DFT results

compound; symmetry; system; functional; remark; result
trigonal TiCrN2; P3m1; -; vdW-DF-cx; -; "density of states within about 0.2 eV of the Fermi level 0.666 states/eV per atom; mean Fermi velocity 3.371 10⁵ m/s; spin polarisation near the Fermi level -18.34 %; largest spin moment on one atom 2.062 μB"
hexagonal LuPdIn; P-62m; biaxially strained by -2% in the (0001) plane; GGA-PBEsol; -; "density of states within about 0.2 eV of the Fermi level 0.630 states/eV per atom; mean in-plane stress, positive in tension -2.526 GPa"
RhCu5Al2; R-3m; -; BLYP; -; density of states within about 0.2 eV of the Fermi level 0.316 states/eV per atom
rock salt BeTe; -; -; PBE+D3(BJ); -; "density of states within about 0.2 eV of the Fermi level 0.299 states/eV per atom; mean Fermi velocity 7.024 10⁵ m/s; energy relative to the wurtzite structure 439.6 meV/atom"
orthorhombic SnGe; Fmmm; applied [100]–[010] shear of +1.2%; r²SCAN; -; "density of states within about 0.2 eV of the Fermi level 0.344 states/eV per atom; mean Fermi velocity 9.557 10⁵ m/s; energy relative to the unstrained cell 0.210 meV/atom; shear stress 0.308 GPa"
T-La2CuO4; I4/mmm; uniaxial ε_[001] = +2%, ε⊥ = 0; GGA-PBEsol; -; "density of states within about 0.2 eV of the Fermi level 0.152 states/eV per atom; energy relative to the unstrained cell 3.982 meV/atom; uniaxial stress, positive in tension 5.152 GPa"
trigonal PbSi3C2Ge2; P3m1; 4 GPa; GFN1-xTB (tight binding); doubtful: the k-mesh, or the interpolation on it, may be too coarse; density of states within about 0.2 eV of the Fermi level 0.203 states/eV per atom
In; I4/mmm; +2.4% biaxial strain in the (001) plane; GGA-PBE; -; "density of states within about 0.2 eV of the Fermi level 0.483 states/eV per atom; mean Fermi velocity 13.90 10⁵ m/s; mean in-plane stress, positive in tension 0.949 GPa"
Ni3Cu; I4/mmm; +1.5% uniaxial strain along [110]; GGA-PBE; -; "density of states within about 0.2 eV of the Fermi level 1.236 states/eV per atom; mean Fermi velocity 2.107 10⁵ m/s; spin polarisation near the Fermi level -68.37 %; largest spin moment on one atom 0.564 μB; energy relative to the unstrained cell 1.472 meV/atom; uniaxial stress, positive in tension 2.835 GPa"
trigonal CoAuGa3; P3m1; same cell size and shape as CoAuAl3; DFT-LDA; -; density of states within about 0.2 eV of the Fermi level 0.251 states/eV per atom
rhombohedral Ti4TaC2N3; R3m; -; TPSS; -; density of states within about 0.2 eV of the Fermi level 0.378 states/eV per atom
tetragonal BaPd2P2; P4/mmm; same cell size and shape as BaPd2As2; GGA-PBEsol; doubtful; density of states within about 0.2 eV of the Fermi level 0.275 states/eV per atom
rammelsbergite (NiAs2); Pnnm; -0.8% biaxial strain in the (001) plane; WC; -; "density of states within about 0.2 eV of the Fermi level 0.388 states/eV per atom; energy relative to the unstrained cell 1.164 meV/atom; mean in-plane stress, positive in tension -1.587 GPa"
hexagonal Ti2Nb3N5; P-6m2; -; r2SCAN+rVV10; -; density of states within about 0.2 eV of the Fermi level 0.462 states/eV per atom
Pb2SbVO6; Amm2; -; WC; -; "density of states within about 0.2 eV of the Fermi level 0.294 states/eV per atom; spin polarisation near the Fermi level 83.37 %; largest spin moment on one atom 1.316 μB"
cubic RuSi2; Fm-3m; same cell size and shape as CoSi2; LAK; -; "density of states within about 0.2 eV of the Fermi level 0.557 states/eV per atom; mean Fermi velocity 6.873 10⁵ m/s"
monoclinic SiSn; Cm; -; DFT-LDA; doubtful; density of states within about 0.2 eV of the Fermi level 0.077 states/eV per atom
rhombohedral Mg5Ag; R32; -; WC; doubtful; density of states within about 0.2 eV of the Fermi level 0.293 states/eV per atom
HgBi2; P6/mmm; -; revTPSS; -; "density of states within about 0.2 eV of the Fermi level 0.481 states/eV per atom; mean Fermi velocity 10.07 10⁵ m/s"
orthorhombic WTi2VSi4; Pmm2; (001) plane strained biaxially by -2.25%, remaining dimensions unchanged; GGA-PBEsol; -; density of states within about 0.2 eV of the Fermi level 0.532 states/eV per atom
trigonal TaPtSe2Te2; P3m1; -; rev-vdW-DF2; -; density of states within about 0.2 eV of the Fermi level 0.489 states/eV per atom
tetragonal FePtNi6; P4/mmm; -; GGA-PBEsol; -; "density of states within about 0.2 eV of the Fermi level 1.250 states/eV per atom; spin polarisation near the Fermi level -61.55 %; largest spin moment on one atom 2.808 μB"
tetragonal NbIrAl2; I-4m2; -; r²SCAN; -; "density of states within about 0.2 eV of the Fermi level 0.567 states/eV per atom; mean Fermi velocity 3.544 10⁵ m/s"
cubic double perovskite Ba2MgOsO6; -; 3 GPa; GGA-PBEsol; -; "density of states within about 0.2 eV of the Fermi level 0.494 states/eV per atom; spin polarisation near the Fermi level 61.67 %; largest spin moment on one atom 0.688 μB"